## VNi₂Ru [P4/mmm, tetragonal]
r2SCAN meta-GGA results
density: 9.50 g/cm³
cohesive energy: 5.28 eV/atom
states at Fermi level: 0.45 per eV per atom

## HfPtSi [Pnma, orthorhombic]
r2SCAN meta-GGA results
density: 13.89 g/cm³
energy above competing phases: -97 meV/atom
cohesive energy: 6.73 eV/atom
states at Fermi level: 0.07 per eV per atom

## Na2CrO4 [Fd-3m]
DFT (PBE) results
density: 2.97 g/cm³
energy above competing phases: 46 meV/atom
cohesive energy: 4.60 eV/atom
experimental value: Na2CrO4 (Cmcm): density = 2.72 g/cm³, cohesive energy = 2950.1 kJ/mol (enthalpy of atomisation at 298 K)

## Sr2AlRhO6 [Fm-3m]
r2SCAN meta-GGA results
density: 5.87 g/cm³
energy above competing phases: -22 meV/atom
cohesive energy: 5.38 eV/atom
states at Fermi level: 0.28 per eV per atom